Computed values

compound & symmetry & case & theory & r2SCAN-calculated lowest optical vibrational frequency at Γ (minus sign for imaginary modes) [1/cm] & highest optical phonon frequency at the Gamma point calculated with r2SCAN without LO/TO splitting [1/cm] & lowest cell-doubling phonon frequency (r2SCAN, negative if imaginary) [1/cm] & most negative vibrational frequency with the r2SCAN meta-GGA (0 if all frequencies are real) [1/cm] & highest frequency in the r²SCAN phonon dispersion [1/cm] & ⟨ωph⟩ (r2SCAN) [1/cm] \\
\hline
CuKSe & P6_3/mmc & element: Cu & r2SCAN, harmonic & 51 & 189 & 34 & 0 & 219 & 126 \\
ordered Ga0.5Al0.5Cl3 & P312 & - & r2SCAN+rVV10, harmonic & 122 & 397 & 20 & 0 & 433 & 211 \\